Calculated properties

When NiUAs$_{2}$ [P4/nmm] is calculated with DFT (r2SCAN), the mean altermagnetic splitting is 0.000 eV, the largest altermagnetic splitting is 0.00 eV and the spin polarisation of a current along its best direction is 0.0 %. We ran r²SCAN+rVV10 on K2ZnH4 [P21/m] (no spin) and found that its energy of formation is -0.3 eV/atom.